| crystal | system | functional | remark | result |
|---|---|---|---|---|
| Co substituting for Sc at the coincidence interface of Al3Sc(111) with N-terminated TiN(111) | one solute atom per 0.87 nm², matched at 1:4 surface cells, rotated by 0°, TiN strained by -3.4% and -3.4% | r2SCAN | not checked against measurements; an idealized interface, with no sites tried inside the TiN; the solute relaxes over 1 Å off that site | min E_seg vs. substitutional solute in bulk Al3Sc (E_seg < 0: segregation favored) -0.82 eV |
| Co_Sc substitutional defect at the Al3Sc(111)/Ru(0001) coincidence-lattice interface | substituting on the most compressed Sc site, one solute atom per 0.87 nm², matched at 3:13 surface cells, rotated by 16.1°, Ru strained by 2.7% and 2.7% | r2SCAN | not checked against measurements; an idealized interface, with no sites tried inside the Ru | E_seg vs. substitutional solute in bulk Al3Sc (E_seg < 0: segregation favored) -1.01 eV |